Simulation summary

compound	space group	system	functional	remark	result
the reaction Mo(acac)2* + O* → Mo(CH3C(O)CHC(CH2)O)(acac)* + OH* on Mo(321)	-	acac: acetylacetonate	optB88-vdW//rev-vdW-DF2	the same calculation in rev-vdW-DF2 missed its lab check	activation barrier from the separately adsorbed reactants 1.02 eV
single gas-phase pair of neutral Mn and Au atoms	-	lowest-energy state found, zero impact parameter, as a function of c.m. collision energy	scalar-relativistic Hartree-Fock	not checked against measurements	distance of closest approach (at 1 eV) 2.046 Å; distance of closest approach (at 3 eV) 1.919 Å; distance of closest approach (at 10 eV) 1.681 Å; distance of closest approach (at 30 eV) 1.427 Å; distance of closest approach (at 100 eV) 1.115 Å; distance of closest approach (at 300 eV) 0.872 Å
diamond cubic elemental silicon	-	v_Si–F_i, charge -1, spin 1, about C3v symmetry, nucleus: Si with 3 Si at 2.33 to 2.36 Å, with the most spin, mean of 3 alike	HSE06 hybrid DFT	-	net spin on the atom (in its Voronoi cell) 0.379 electrons; net s spin on the atom (in its PAW sphere) 0.053 electrons; net p spin on the atom (in its PAW sphere) 0.123 electrons
amorphous In2O3	-	O atom (neighbours In at 2.08 Å (which has 5 O), In at 2.15 Å (6 O), In at 2.15 Å (6 O); 3.3 Å from the defect) at an O vacancy holding one H (charge +1; as H on metal; the missing O was bonded to 3 In; nearest metals In at 2.3 Å, In at 2.7 Å, In at 2.8 Å, In at 2.8 Å and In at 3.6 Å)	LAK ΔSCF on r2SCAN geometries	not checked against measurements; a learned potential made the glass; without the cell's charged background, about 0.2 eV higher per unit of positive charge	core-level O 1s binding-energy shift (relative to its element's mean in the defect-free film) -0.38 eV
clean Mo(110) vs. a-Si3N4 bearing 4.3 NH2/nm² and 4.3 NH/nm²	-	initial uptake of MoCl5 after the inhibitor N,N-dimethylaniline (100 Pa; a layer with a one-molecule gap in each cell wherever it stays), precursor pressure at the surface 10 Pa	transition-state theory on rev-vdW-DF2//r2SCAN+rVV10 (no better than guessing on published processes)	this method missed its lab check on sticking probabilities; first steps on ideal surfaces, not a film's selectivity; one patch of a glass that a learned potential made; the slab has a lower form; this approach missed its lab check on selectivity; uptake on Mo(110) may be too high; uptake on Si3N4 may be too high	log10 of the uptake rate on Mo(110) over that on Si3N4 (250 °C) 0.0; log10 of the uptake rate on Mo(110) over that on Si3N4 (400 °C) 0.5
GaN with 41.7% cation-site Sc doping in the layered-hexagonal (h-BN-type) phase, layers held planar	-	stress-free, Ga28Sc20N48 SQS supercell, one configuration	HSE06 on r2SCAN+rVV10 geometries	not checked against measurements	highest filled level relative to the wurtzite phase's (aligned at the anions) 0.94 eV; lowest empty level relative to the wurtzite phase's (aligned at the anions) -0.04 eV
gas-phase dissociation MoO2EtCl⁺ → MoO2Et + Cl⁺	-	-	ωB97M-V//ωB97X-D3(BJ)	not checked against measurements	dissociation energy at 0 K 7.28 eV
SiH3F(ads) → SiH3(ads) + F(ads) on Si-terminated PtSi(011) (axes b < a < c)	-	-	r2SCAN+rVV10//rev-vdW-DF2	the same calculation in rev-vdW-DF2 missed its lab check	activation barrier from the adsorbed reactant 0.49 eV; energy of the transition state relative to the gas-phase reactant 0.21 eV
additional F atom in a-Ru50Ta50	-	averaged over structural models, ZPE neglected	PBEsol on rescaled r2SCAN geometries	not checked against measurements; a learned potential made the glass	solution energy at the most stable site (per atom, from F2 gas) -1.86 eV
single gas-phase pair of neutral Y and I atoms	-	lowest-lying state found, measured from the free-atom dissociation limit	scalar-relativistic ωB97M-V	not checked against measurements	interaction energy (0.35 Å apart) 8160.4 eV; interaction energy (0.4 Å apart) 5597.0 eV; interaction energy (0.45 Å apart) 3999.1 eV; interaction energy (0.5 Å apart) 2969.0 eV; interaction energy (0.6 Å apart) 1726.5 eV; interaction energy (0.7 Å apart) 1022.9 eV
H_O (one H on an O site) in amorphous In-Ga-Zn oxide with In:Ga:Zn = 1:4:1	-	-	r2SCAN meta-GGA	a learned potential made the glass; not checked against measurements; the RPA puts such levels lower in energy; some of its traps are shallow in r2SCAN, and may ionise in a larger cell	standard deviation over sites of the transition level (+1/-1) 0.24 eV; standard deviation over sites of the transition level (+1/-1, after any downhill hop at each charge) 0.23 eV
amorphous Al2O3 with 7.2 OH per nm²	-	reaction O-H* + Mo(NMe2)4 → O-Mo(NMe2)3* + HNMe2 (Mo(NMe2)4 = tetrakis(dimethylamido)molybdenum) at a full inhibitor layer of acetylacetone (enol) (bound by Hacac + OH* → C5H7O2* + H2O; 3.6 per nm²), less one molecule per cell,, 1.11 nm² cell, gas at 10 Pa	transition-state theory on r2SCAN+rVV10	not checked against measurements; one patch of a glass that a learned potential made; the slab has a lower form; with estimated vibrations	Arrhenius activation energy of the reaction from the adsorbed state (250 °C) 1.77 eV; log10 of the prefactor of the reaction from the adsorbed state in s⁻¹ (250 °C) 9.4; log10 of the rate constant of the reaction from the adsorbed state in s⁻¹ (250 °C) -7.6; log10 of the reverse rate constant in s⁻¹ (250 °C) 9.9; log10 of the reaction probability per collision (250 °C) -20.0
SiFI2_ads → SiFI_ads + I_ads on silicon-terminated TaSi2(10-12)	-	-	rev-vdW-DF2	-	Si-I distance in the transition state (breaking bond) 3.38 Å; magnitude of the transition state's imaginary frequency (rigid slab) 44 cm-1; net Bader charge on the adsorbate in the transition state -0.52 e; zero-point correction to the forward barrier -0.01 eV
gas-phase dissociative ionization e⁻ + InCpMe → InCp + CH3⁺ + 2 e⁻	-	-	ωB97M-V//ωB97X-D3(BJ)	not checked against measurements	thermochemical threshold energy at 0 K 9.94 eV
low-density non-crystalline InGaZnO4 (mass density 5.24 g/cm³)	-	O atom (bonded to 1 In and 2 Ga; 2.99 Å from the defect) at interstitial H (charge -1; as H on metal; nearest metals In at 1.8 Å, In at 2.8 Å, Ga at 3.0 Å, Zn at 3.2 Å and In at 3.3 Å)	LAK on r2SCAN geometries	such values missed their lab check; a learned potential made the glass; usually not the lowest form at this charge; includes a lasting rearrangement of the glass	quadrupole coupling C_Q of ¹⁷O 4.27 MHz
ZrO2	P42/nmc	Cd on Zr's site	r2SCAN with HSE06 band edges	the host's gap may be too narrow; the carriers probably lie mostly on the host's atoms	transition level above valence band (0/-2) 1.38 eV; transition level below conduction band (0/-2) 4.33 eV
the aqueous oxidation of the Ge-H bond of GeF3-H by H2O2	-	3 further explicit waters, etchant at 1 mol/L, multistep oxidation	ωB97M-V/SMD//B3LYP-D4	this method missed its lab check	Gibbs energy of the reactant complex relative to the separated reactants (25 °C) 36.6 kJ/mol; Gibbs energy of the first transition state relative to the separated reactants (2 Ge-O bonds form, 25 °C) 48.7 kJ/mol; Gibbs energy of the first intermediate relative to the separated reactants (adduct, 25 °C) 9.8 kJ/mol; Gibbs energy of the second intermediate relative to the separated reactants (adduct, 25 °C) 36.1 kJ/mol; Gibbs energy of the product complex relative to the separated reactants (25 °C) -375.2 kJ/mol
amorphous Ga2O3	-	reaction Ga-O + H2O → Ga-OH + H-O of one molecule with one Ga-O bond, at one 1.84 Å bond picked as typical, with the attacked Ga bonded to 5 O, and the leaving O to 3 Ga at angles of 99° and 129° to the bond	PBE0-D3(BJ) on r2SCAN+rVV10 geometries	a learned potential made the glass; the attacked bond doesn't fully break	theoretical gap of the cell at Γ (at the transition state) 4.38 eV; theoretical gap of the cell at Γ (in the product) 4.42 eV
amorphous SiO2 with 4.1 OH/nm²	-	reaction [C6H4N3]* + MoO2Cl2 → Cl* + [C6H4N3]MoO2Cl at a full inhibitor layer of benzotriazole (bound by benzotriazole + OH* → C6H4N3* + H2O; 2.1 per nm²), 1.45 nm² surface unit cell, gas-phase pressure of 10 Pa	transition-state theory on optB88-vdW//r2SCAN+rVV10	not checked against measurements; an unconfirmed saddle; one patch of a glass that a learned potential made; the slab has a lower form; with estimated vibrations	log10 of the rate constant of the reaction from the adsorbed state in s⁻¹ (400 °C) 2.8
B–F cleavage of [BF3-F]⁻(aq) by OH⁻(aq)	-	3 additional explicit water molecules, 1 M etchant, direct pathway without adduct formation	DLPNO-CCSD(T)/CBS//B3LYP-D4 plus ωB97M-V/SMD solvation	this method missed its lab check; continuum solvation is poor at so high a charge	Gibbs energy of the reactant complex relative to the separated reactants (25 °C) 34.7 kJ/mol; Gibbs energy of the transition state relative to the separated reactants (B-O forms, B-F breaks and H transfer, 25 °C) 198.1 kJ/mol; Gibbs energy of the product complex relative to the separated reactants (25 °C) -7.2 kJ/mol
bare (100) facet of CoO	-	ligand transfer O* + SF4 → O-SF3* + F*, which hands F to a top Co atom (originally bonded to 5 O), 1.42 nm² slab cell	RPBE//r2SCAN+rVV10	not checked against measurements; a higher saddle may lie on the way	transition-state energy (relative to the separated reactants) 0.20 eV; reverse barrier 0.52 eV
CH* → C* + H* on N/Ti-terminated TiN(100)	-	-	harmonic transition-state theory on rev-vdW-DF2	this method missed its lab check on barriers	log10 of the forward rate constant in s⁻¹ (200 °C) -0.7; log10 of the forward rate constant in s⁻¹ (300 °C) 1.9; log10 of the forward rate constant in s⁻¹ (400 °C) 3.7; log10 of the backward rate constant in s⁻¹ (300 °C, per site at unit coverages) 9.5
aqueous cleavage of the Si-C bond of Si(OH)3-CH2OH (a cluster model of a low-k film, as made or after a plasma) by HF	-	1 M etchant, 3 more waters treated explicitly, associative channel	PBE0-D3(BJ)/SMD//B3LYP-D4	this method missed its lab check	Gibbs energy of the reactant complex relative to the separated reactants (25 °C) 13.8 kJ/mol; Gibbs energy of the first transition state relative to the separated reactants (Si-F forms and 3 H transfers, 25 °C) 60.5 kJ/mol; Gibbs energy of the intermediate relative to the separated reactants (adduct, 25 °C) 19.6 kJ/mol; Gibbs energy of the second transition state relative to the separated reactants (Si-C breaks and 4 H transfers, 25 °C) 147.4 kJ/mol; Gibbs energy of the product complex relative to the separated reactants (25 °C) -112.9 kJ/mol
Pb2Pt	I4/mcm, tetragonal	DFT-r2SCAN optimised crystal structure	HSE06 hybrid DFT	-	product ρλ of resistivity and mean free path (constant mean free path, along a) 11.7 ×10⁻¹⁶ Ω m²; product ρλ of resistivity and mean free path (constant mean free path, along c) 18.7 ×10⁻¹⁶ Ω m²; product ρλ of resistivity and mean free path (constant mean free path, from the conductivity's mean over directions) 13.3 ×10⁻¹⁶ Ω m²
TiGe2 (titanium digermanide)	Fddd, orthorhombic	[010](101) slip, glide-plane interlayer distance 1.03 Å, b the shortest and c the longest cell axis	r2SCAN meta-GGA	not checked against measurements	unstable stacking fault energy (also relaxed sideways) 1658 mJ/m²; fraction of the slip at the energy's maximum (also relaxed sideways) 0.38
Si0.5Ge0.5(100)-(2×1), with one H on each dimer atom	-	reaction Si-H* + Zr(NMe2)4 → Si-Zr(NMe2)3* + HNMe2 (ligand exchange on a hydrogen-ended surface), 1.22 nm² cell	transition-state theory on HSE06-D3(BJ)//r2SCAN+rVV10	not checked against measurements; a lower path may exist; one random arrangement of the alloy	log10 of the rate constant of crossing the barrier in s⁻¹ (from the adsorbed state, 100 °C) 6.5; log10 of the rate constant of crossing the barrier in s⁻¹ (from the adsorbed state, 200 °C) 7.8; log10 of the rate constant of crossing the barrier in s⁻¹ (from the adsorbed state, 300 °C) 8.7; log10 of the rate constant of crossing the barrier in s⁻¹ (from the adsorbed state, 400 °C) 9.3
bare Cu(111) slab	-	(diisopropylamino)silane adsorbed on a full inhibitor layer of aniline (bound by aniline → C6H6N* + ½ H2; 5.4 per nm²), in-plane cell area 1.48 nm²	optB88-vdW//r2SCAN+rVV10	not checked against measurements	molecular adsorption energy (negative if bound) -0.59 eV
a regular O atom near the interface of SiO2 on the polar faces of 4H-SiC	-	0.9 Å into the amorphous SiO2 from interface 1, the Si face, (0001), of 4H-SiC against SiO2, total charge +1, reaction: H in a bond of the channel → H on the interface's O	r2SCAN + harmonic transition-state theory	one path at one site in one model; only H's modes are counted; no tunnelling; not checked against measurements	kinetic isotope effect on the forward rate, hydrogen over deuterium (at 125 °C) 2.7; kinetic isotope effect on the forward rate, hydrogen over deuterium (at 400 °C) 1.9; kinetic isotope effect on the reverse rate, hydrogen over deuterium (at 125 °C) 3.8; kinetic isotope effect on the reverse rate, hydrogen over deuterium (at 400 °C) 2.4
gas-phase reaction AlH2Cp → AlHCp + H	-	-	rev-vdW-DF2//PBE0-D3(BJ)	not checked against measurements	reaction enthalpy at 298 K 321.6 kJ/mol
(110) face of rutile TiO2 without adsorbates	-	ligand transfer O* + CCl4 → O-CCl3* + Cl*, which hands Cl to a top Ti atom (originally bonded to 5 O), 1.15 nm² slab cell	r2SCAN+rVV10	not checked against measurements; sensitive to the slab's thickness	adsorption energy before reaction (negative if bound) -0.73 eV
gaseous SnMeCl3⁺	-	doublet, cation of: trichloro(methyl)tin	ωB97X-D3(BJ)	-	Sn-C distance 2.438 Å; Sn-Cl distance (center to ligand) 2.239 Å; C-Sn-Cl angle 99 degrees; Cl-Sn-Cl angle 118 degrees
a-In–Ga–Zn–O with cation ratio In:Ga:Zn = 2:1:2	-	In atom (bonded to 5 O at 2.08 to 2.17 Å), defect-free, melt-quenched sample 2	r2SCAN with semicore states	such values missed their lab check, which had only other elements; a learned potential made the glass	quadrupole coupling C_Q of ¹¹⁵In 217 MHz